Simulation summary

| crystal | symmetry | theory | result |
|---|---|---|---|
| intermetallic Y6InAl2 | #71 | r²SCAN | elastic constant C44 33.2 GPa; elastic constant C55 43.6 GPa; elastic constant C66 44.6 GPa |
| LaYSc2S4 (lanthanum yttrium scandium sulfide) | #10 | r²SCAN | density of states at the Fermi level 0.50 per eV per atom |